Computed values

1. α-In$_2$Se$_3$-type monolayer of In$_2$SeTe$_2$ (Te-In-Se-In-Te from the bottom), in a form with sixfold metals and the middle anion off-centre, on its own relaxed lattice: DFT-LDA (remark: not checked against measurements; the gap closes away from the polar form, so it's sensitive to the k-mesh) relative energy (polar phase set to zero) 63.78 meV per 5-atom cell
2. amorphous oxide with a metal composition of In:Ga:Zn = 3:2:1, Zn atom (bonded to 3 O and 1 H; to 4 O without the defect; 1.62 Å from the defect) at an O vacancy holding one H (charge +1; as H on metal; the missing O was bonded to 1 In, 1 Ga and 2 Zn; nearest metals Ga at 1.9 Å, Zn at 2.3 Å, In at 2.5 Å, Zn at 2.6 Å and Ga at 3.2 Å): HSE06 on r²SCAN geometries (remark: such values missed their lab check; a learned potential made the glass; includes a lasting rearrangement of the glass; the sign means little, as η is near 1) electric quadrupole interaction constant C_Q(⁶⁷Zn) 18.8 MHz